Computed values

AsHg2I2 [P-1, #2]
functional: rVV10
electron effective mass m*: 0.36 m0

I2SeSn3Te [Cm, #8]
functional: GLLB-SC
calculated bandgap: 1.26 eV